Q: What does r²SCAN+U give for Pb2CeFeO6 (R3)?
A: The volume is 14 Å3/atom.

Task: estimate the r²SCAN+rVV10 result for Cs2ZnTe2 (Ibam).
Answer: volume 42 Å3/atom

Task: estimate the r²SCAN+rVV10 result for Tl4ErY3S8 (R-3m).
Answer: volume 26 Å3/atom

Q: What does r²SCAN give for Sc6PdAl3 (P21/m)?
A: The volume is 20 Å3/atom.